Formula  Space group  System  measured  Theory  Remark  Result
InGa₂AlSb₄  Pmm2, orthorhombic  (001)-plane biaxial strain: -1.6%  -  PBEsol  -  atomic volume 29.7 Å³/atom
TmGdMnB₂  Pnma, orthorhombic  -  -  PBE+U  -  a-axis lattice constant 6.473 angstrom; b lattice parameter 5.173 angstrom; cell length c 10.34 angstrom
W3MoS8  Imm2  -1.5% uniaxial strain along [100]  -  PBE+D3(BJ)  -  a-axis lattice constant 3.105 angstrom; b lattice parameter 24.27 angstrom; cell length c 5.478 angstrom; density 7.271 g/cm3; average nearest-neighbour interatomic distance 2.398 angstrom; minimum distance from W to its nearest neighbors 2.398 angstrom
Fe₉AuSn₂  Cmmm, orthorhombic  -  -  MACE-MPA-0 (machine-learned potential)  -  atomic volume 13.8 Å³/atom
TiCoNiSi6  P3m1  -  -  LDA  -  near-Fermi-level density of states (DOS, window half-width ≈ 0.2 eV) 0.269 states/eV per atom
zinc-blende AlP  F4̄3m, cubic  ε_[110] = -0.8%, uniaxial  -  GFN1-xTB (tight binding)  -  atomic volume 21.4 Å³/atom
alpha-WO₃  P4/nmm, tetragonal  -  -  PBEsol  doubtful: it includes the strain energy of another functional's geometry  energy relative to the Pbca phase 6.24 meV/atom
Ni₈SiGe₃  P6̄m2, hexagonal  -  -  r2SCAN  -  near-Fermi-level density of states (DOS, window half-width ≈ 0.4 eV) 0.537 states/eV per atom
HgZn₃Te₄  Cm, monoclinic  -  -  mBJ  -  calculated energy gap 1.53 eV
PtSe2  -  sheet, +3% biaxial strain in its plane  -  PBE  -  strain energy per atom 19.37 meV/atom; average in-plane stress (tensile positive) 2.379 N/m
W₄Ti  R3̄m, rhombohedral  -  -  SCAN  -  near-Fermi-level density of states (DOS, window half-width ≈ 0.2 eV) 0.397 states/eV per atom
Al₂PAs  Pmm2, orthorhombic  -  -  PBEsol  -  density 3.062 g/cm3; average nearest-neighbour interatomic distance 2.406 angstrom; a-axis lattice constant 3.944 angstrom; b lattice parameter 3.944 angstrom; cell length c 16.72 angstrom
InGa₂As₃  P3m1, trigonal  -  -  PET-MAD-S 1.6+D3(BJ) (machine-learned potential)  -  lowest ω_opt(Γ) (< 0 if imaginary) 45.43 1/cm
In2AlN3  Cmc21  at 5 GPa  -  PBEsol+D3(BJ)  -  calculated min. direct gap 0.793 eV
InBPAs  P3m1  -  -  PBEsol  -  atomic volume 19.1 Å³/atom
Mg6O5S  P2/m  -  -  PBEsol  -  electron band mass 0.31 m₀
B2 ScRu  -  ε_[001] = -3.6%, uniaxial  -  PBEsol  -  near-Fermi-level density of states (DOS, window half-width ≈ 0.2 eV) 0.885 states/eV per atom; average band velocity magnitude at EF 5.264 10⁵ m/s; strain energy per atom 15.04 meV/atom; longitudinal stress in uniaxial tension (+) or compression (−) -8.655 GPa
GaAlN₂  Pm, monoclinic  -  -  r2SCAN  -  energy relative to the Pmn21 phase -0.17 meV/atom
CuPt-ordered InAlP₂  -  pressurized to 1 GPa  -  GFN1-xTB (tight binding)  -  atomic volume 23.5 Å³/atom
Mg₃Cd₂O₅  Immm, orthorhombic  (001)-plane biaxial strain: +3%  -  LDA  -  calculated min. direct gap 1.675 eV
ilmenite-type ZnSiO3  R-3  -  ZnSiO3 (orthorhombic, Pbca): formation enthalpy -1232 kJ/mol  LDA  doubtful: it includes the strain energy of another functional's geometry  heat of formation -2.55 eV per atom
MgHgF₄  Cmmm, orthorhombic  (100)-plane biaxial strain: +0.8%  -  PBE  -  ε(0) 8.4
Ca₂ZnAs₂  I4/mmm, tetragonal  -  -  PET-OMAD-S (machine-learned potential)  doubtful: the cell is unstable against strain in DFT  shear modulus (VRH average) 12.10 GPa; Hill Young's modulus EH 32.77 GPa; C11 73.33 GPa; C12 34.35 GPa; C13 8.00 GPa; C33 90.17 GPa
TaSi  Cmmm  -  -  r2SCAN  -  polycrystalline shear wave velocity 2.976 km/s; Debye temperature derived from elastic moduli 394.8 K